Calculated properties

We ran HSE06 on r2SCAN geometries on a Zn atom (bonded to 5 O; 3.31 Å from the defect) at an O vacancy holding one H (charge +1; as H on metal; the missing O was bonded to 3 In and 1 Zn; nearest metals In at 1.8 Å, In at 2.5 Å, In at 2.8 Å, In at 2.9 Å and Zn at 3.0 Å) in reduced-density amorphous InGaZnO4 (ρ = 5.53 g cm⁻³) (remark: such values missed their lab check; a learned potential made the glass) and found that its ⁶⁷Zn C_Q is 20.8 MHz.